Simulation summary

| Compound | Method | Remark | log10 of the forward rate coefficient in s⁻¹ at 200 °C | log10 of the forward rate coefficient in s⁻¹ at 300 °C | log10 of the forward rate coefficient in s⁻¹ at 400 °C | Base-10 logarithm of the per-site reverse rate constant in s⁻¹ at 300 °C and unit coverages |
|---|---|---|---|---|---|---|
| H-transfer step from adsorbed CCHCH2CHCCH2CH2CO to the Ir(111) surface, CCHCH2CHCCH2CH2CO* → CCHCH2CHCCHCH2CO* + H* | harmonic transition-state theory on rev-vdW-DF2 | this method missed its lab check on barriers | 4.3 | 5.9 | 7.0 | 4.1 |
| reaction MoCp(CO)2* → MoCp(CO)* + CO* on Mo(111) | harmonic transition-state theory on r2SCAN+rVV10//rev-vdW-DF2 | the same calculation in rev-vdW-DF2 missed its lab check on barriers; the saddle has no imaginary mode on a rigid slab | 10.0 | 10.7 | 11.2 | 8.8 |